DFT results

| Crystal | Case | Functional | Remark | log10 of the equilibrium fractional coverage by the intact molecule at 250 °C, ignoring reactions |
|---|---|---|---|---|
| pristine Ru(0001) | TiCl4 adsorbed on a full inhibitor layer of bis(dimethylamino)dimethylsilane (bound by SiMe2(NMe2)2 → SiC6H17N2* + ½ H2; 1.9 per nm²), A = 1.57 nm², P = 10 Pa | transition-state theory on optB88-vdW//r2SCAN+rVV10 | not checked against measurements; it binds more strongly between the inhibitors; the adsorbed precursor is ionized, so this holds only at about one per cell; with estimated vibrations | -3.4 |